{"compound": "AgZrSi₂", "space_group": "P4/nmm", "method": "PBEsol", "density of states within about 0.4 eV of the Fermi level [states/eV per atom]": 0.403}
{"compound": "SnTi₂", "space_group": "I4/mmm", "system": "neutral oxygen interstitial (Oᵢ), periodic cell with 27 atoms", "method": "AM05", "density of states within about 0.4 eV of the Fermi level [states/eV per atom]": 0.939}
{"compound": "Zn₁₁NiY", "space_group": "P1̄", "system": "neutral antisite nickel on the zinc sublattice (Ni_{Zn}) (next to 10 Zn), periodic cell with 26 atoms", "method": "r2SCAN", "density of states within about 0.4 eV of the Fermi level [states/eV per atom]": 0.390}
{"compound": "Ni₂CoFe₉Mn₃", "space_group": "Cm", "method": "r2SCAN", "density of states within about 0.4 eV of the Fermi level [states/eV per atom]": 0.719, "spin polarisation near the Fermi level [%]": -55.92, "largest spin moment on one atom [μB]": 3.491}
{"compound": "Al₃PtTi₂", "space_group": "P6₃/mmc", "method": "PBEsol", "density of states within about 0.4 eV of the Fermi level [states/eV per atom]": 0.952, "spin polarisation near the Fermi level [%]": -2.68, "largest spin moment on one atom [μB]": 0.197}
{"compound": "SnNbY", "space_group": "P4/nmm", "system": "neutral antisite niobium on the yttrium sublattice (Nb_{Y}), periodic cell with 24 atoms", "method": "r2SCAN", "density of states within about 0.4 eV of the Fermi level [states/eV per atom]": 0.717}
{"compound": "SnHgCu₂Se₃Te", "space_group": "Cm", "system": "neutral tin vacancy defect (Vac_{Sn}), periodic cell with 32 atoms", "method": "r2SCAN+SOC", "density of states within about 0.4 eV of the Fermi level [states/eV per atom]": 0.476}
{"compound": "NbS", "space_group": "P3̄m1", "method": "WC", "density of states within about 0.4 eV of the Fermi level [states/eV per atom]": 0.634}
{"compound": "La₈Ge₅Bi", "space_group": "I4̄", "system": "tin replacing germanium (Sn_{Ge}) (site 1 of 2), 1 in every 10 substituted", "method": "HSE12s+SOC", "density of states within about 0.4 eV of the Fermi level [states/eV per atom]": 0.531}
{"compound": "Zn₄ScCa", "space_group": "F4̄3m", "system": "aluminum replacing zinc (Al_{Zn}), 1 in every 16 substituted", "method": "HSE12s", "density of states within about 0.4 eV of the Fermi level [states/eV per atom]": 0.435}
{"compound": "Al₂CuO₄", "space_group": "I4₁/amd", "system": "germanium replacing aluminum (Ge_{Al}), 1 in every 8 substituted", "method": "r2SCAN", "density of states within about 0.4 eV of the Fermi level [states/eV per atom]": 0.248, "spin polarisation near the Fermi level [%]": -96.26, "net spin moment of the cell [μB]": 3, "largest spin moment on one atom [μB]": 0.594}
{"compound": "Hf5Al2N3", "space_group": "R-3m", "system": "neutral N vacancy (site 1 of 2), 40-atom cell", "method": "r2SCAN", "density of states within about 0.4 eV of the Fermi level [states/eV per atom]": 0.409}